Simulation summary

formula	space group	functional	calculated energy band gap [eV]	experimental value
HgHfN2	R-3m	r2SCAN+D4	0.95	-
Mg2RhH5	I4mm	HSE06 hybrid DFT	0.80	-
Cs2AuInCl6	Fm-3m	HSE06 hybrid DFT	0.74	-
ordered Mg0.2Zn0.8Te	I-4	DD-r2SCANH with spin-orbit coupling	2.57	-
La3SnSe3	C2	r2SCAN meta-GGA	0.24	-
GeF2	Pnma	HSE06 hybrid DFT	5.12	-
claudetite I (As2O3)	-	r2SCAN+D4	4.27	band gap = 4.0 eV (monoclinic)
VFe2B2	Pmm2	r2SCAN meta-GGA	0.00	-